DFT results

| Formula | Symmetry | Case | Theory | Remark | Substitution energy [eV] |
|---|---|---|---|---|---|
| ordered HfSe1.75Te0.25 | Pm, no. 6 | S substitutional on Se (site 4 of 7), 1 out of 14 | MACE-MPA-0+D3(BJ) (machine-learned potential) | - | -0.49 |
| 1T-tantalum disulfide | P-3m1, no. 164 | P substitutional on S, 1 out of 18 | PET-OMat-S (machine-learned potential) | doubtful: it includes the strain energy of another functional's geometry | 1.28 |
| ordered Si2.5Ge0.5N4 | Cc, no. 9 | O substitutional on N (site 8 of 8), 1 out of 16 | AM05 | doubtful: it includes the strain energy of another functional's geometry | 1.23 |
| Al3AuLa | I4mm, no. 107 | Si substitutional on Al (4-fold site), 1 out of 15 | SevenNet-0 (machine-learned potential) | - | 0.09 |
| SnGe4C | P3m1 | Sb substituting for Sn, 1 in 4 | DFT (LDA) | - | 0.24 |
| Ga4AlSb5 | Cm | Si substituting for Sb (site 1 of 5), 1 in 15 | DFT (r2SCAN) | doubtful | 0.84 |
| ordered Sn0.125Ge0.875 | Pmm2, no. 25 | As substitutional on Sn, 1 out of 4 | DFT-PBE | doubtful: it includes the strain energy of another functional's geometry | 0.15 |
| trirutile magnesium tantalate | - | Hf substitutional on Ta, 1 out of 8 | DFT-PBE | doubtful: it includes the strain energy of another functional's geometry | 0.54 |
| C3Mo2W | P-6m2, no. 187 | Hf substitutional on W, 1 out of 4 | DFT-PBEsol | doubtful: it includes the strain energy of another functional's geometry | 0.64 |
| alpha-tin monoxide | P4/nmm, no. 129 | Sb substitutional on Sn, 1 out of 16 | DFT (LDA) | doubtful: it includes the strain energy of another functional's geometry | 1.10 |
| CoNi3Si8 | Pmmm, no. 47 | Fe substitutional on Ni (site 2 of 2), 1 out of 6 | DFT (LDA) | - | -0.55 |
| WMoP2Cl2 | P3m1 | Te substituting for Cl (next to 3 Mo), 1 in 8 | DFT (LDA) | doubtful: it includes the strain energy of another functional's geometry | 1.77 |